TiMoSe3Te (space group P3m1), on the lattice of WMoSe3Te by PBE+D3(BJ) → average nearest-neighbor distance 2.557 Å, average Ti-site bond length (6 nearest neighbors) 2.533 Å
Ga3Sb2As (space group P3m1), +1.5% biaxial strain in the (0001) plane, other dimensions held by PBEsol → average nearest-neighbor distance 2.577 Å, shortest As–neighbor distance in the first coordination shell 2.479 Å, largest As–ligand distance in the first coordination shell 2.583 Å
ordered TiSe0.75Te1.25 (space group Pm), on the lattice of Mo4Se3Te5 by r²SCAN+D3(BJ) → average nearest-neighbor distance 2.596 Å, average Ti-site bond length (8 nearest neighbors) 2.835 Å
ordered W0.5Mo0.5Te2 (space group Pm), +3% biaxial strain in the (001) plane, other dimensions held by PBE+D3(BJ) → average nearest-neighbor distance 2.746 Å, shortest Te–neighbor distance in the first coordination shell 2.697 Å, largest Te–ligand distance in the first coordination shell 2.875 Å
Mn2FeTe3 (space group R32), -2.25% biaxial strain in the (0001) plane, other dimensions held by PBE → average nearest-neighbor distance 2.679 Å, shortest Fe–neighbor distance in the first coordination shell 2.626 Å, largest Fe–ligand distance in the first coordination shell 3.053 Å
CaPbF4 (space group R-3m), +2% biaxial strain in the (0001) plane, other dimensions held by PBEsol → average nearest-neighbor distance 2.415 Å, shortest Ca–neighbor distance in the first coordination shell 2.339 Å, largest Ca–ligand distance in the first coordination shell 2.466 Å
GeZrO3 (space group Amm2), on the lattice of GeSnO3 by PBE → average nearest-neighbor distance 1.950 Å, average Zr-site bond length (6 nearest neighbors) 2.095 Å
Bi3SbS6, freestanding sheet by PBEsol → average nearest-neighbor distance 2.707 Å, z_max − z_min of the atomic positions 6.575 Å, length of lattice vector a 3.953 Å, lattice parameter b 6.870 Å, average distance from the S site to its first coordination shell 2.818 Å